Calculated properties

According to DFT (LDA), BaIn2AgZn [I4mm] has an atomic volume of 24.3 Å³/atom.
At the DFT-r2SCAN level, Ti2ZnN [P63/mmc] (+2% biaxial strain in the (0001) plane) shows a cell length a of 3.064 Å, a unit-cell edge length c of 13.18 Å, a D$_{calc}$ of 5.426 g/cc, an average nearest-neighbor distance of 2.268 Å, a shortest N–X distance (X in the first shell) of 2.086 Å and a longest N–neighbour distance in the first coordination sphere of 2.086 Å.